First-principles data

Crystal	System	Method	Molar reaction entropy Δ$_{r}$S at T = 298 K and p = 1 bar [J/(mol K)]
gas-phase abstraction by OH from the ruthenium complex Ru(cymene)(chd), yielding Ru(cyclo[C(C(CH$_{3}$)$_{2}$)CHCHC(CH$_{3}$)CHCH])(chd) and H$_{2}$O	chd: 1,3-cyclohexadiene, cymene: p-cymene	ωB97X-D3(BJ)	18.2